Calculated properties

With r²SCAN+U shifted to the HSE06 gap, we obtain for Sr3LaMn2W2O12 in P21 a refractive index at 589 nm (nearly perpendicular to the bc plane) of 2.35, a refractive index at 589 nm (along b) of 2.36 and a refractive index at 589 nm (at 6° from c) of 2.47. Calculations on monoclinic SrAlH4I in C2/m with r²SCAN shifted to the HSE06 gap yield a refractive index at 589 nm (at 27° from a) of 1.92, a refractive index at 589 nm (along b) of 1.94 and a refractive index at 589 nm (at 27° from c) of 1.95. With r²SCAN+rVV10 shifted to the HSE06 gap, we obtain for LiAgGaBr5 in C2/c a refractive index at 589 nm (at 16° from c) of 1.91, a refractive index at 589 nm (at 40° from a) of 1.95 and a refractive index at 589 nm (along b) of 1.99. Calculations on triclinic C16H12BrN3S in P-1 with r²SCAN+rVV10 shifted to the HSE06 gap yield a refractive index at 589 nm (at 20° from c) of 2.65, a refractive index at 589 nm (at 3° from a) of 1.55 and a refractive index at 589 nm (at 28° from b) of 2.27. With r²SCAN shifted to the HSE06 gap, we obtain for rhombohedral YAc(CN2)3 in R3 a refractive index at 589 nm (across c) of 1.73 and a refractive index at 589 nm (along c) of 2.24. Calculations on orthorhombic ThBrCl3 in Cmcm with r²SCAN+rVV10 shifted to the HSE06 gap yield a refractive index at 589 nm (along a) of 1.82, a refractive index at 589 nm (along b) of 1.99 and a refractive index at 589 nm (along c) of 1.91. With r²SCAN+rVV10 shifted to the HSE06 gap, we obtain for Li4Tb3DyTe8 in R-3m a refractive index at 589 nm (across c) of 3.28 and a refractive index at 589 nm (along c) of 3.01. With r²SCAN+rVV10 shifted to the HSE06 gap, we obtain for triclinic C16H13IN2S in P-1 a refractive index at 589 nm (at 16° from a) of 1.66, a refractive index at 589 nm (at 38° from c) of 2.04 and a refractive index at 589 nm (at 57° from b) of 2.16.